We ran PW91 on AlWN$_{2}$ (#156) ((0001)-plane biaxial strain: +2.4%, cell clamped out of plane) and found that its theoretical bandgap energy is 0.00 eV. We ran DFT (PBE) on LaSi$_{2}$TaO$_{8}$ (#119) (5 GPa) and found that its theoretical bandgap energy is 3.07 eV.